## hexagonal ordered Ba0.5Ca0.5Ag2 (space group P6/mmm)
r2SCAN results
interband ε2 (0.5 eV): 43
interband ε2 (0.75 eV): 34
interband ε2 (1 eV): 15
interband ε2 (1.25 eV): 20
interband ε2 (1.5 eV): 23
interband ε2 (2 eV): 11